Calculated properties

r²SCAN gives Li substituting for Ga (5-fold site) in LaZnGa3 (I4mm) (1 in 15) a density of states within about 0.4 eV of the Fermi level of 0.284 states/eV per atom.

HSE predicts that C1 Fe2 Si1 U1 (Cmcm) has a density of states within about 0.4 eV of the Fermi level of 0.271 states/eV per atom, a spin polarisation near the Fermi level of -40.58 % and a largest spin moment on one atom of 1.533 μB.

mBEEF gives ordered Cd0.5Hg0.5O (Pmmn) (remark: doubtful: it includes the strain energy of another functional's geometry) a formation energy of -0.65 eV per atom.

r²SCAN predicts that Si substituting for C (site 3 of 3) in Cu2C3S3 (P-1) (16.7% Si) has a density of states within about 0.4 eV of the Fermi level of 0.244 states/eV per atom.